DFT results

[r2SCAN+rVV10] Zn₃AlSb₃ in #15: heat of formation = -0.06 eV/atom
[r2SCAN+U] MgFe₂Al₂HfV₂O₁₂ in #1: volume per atom = 10.1 Å³ per atom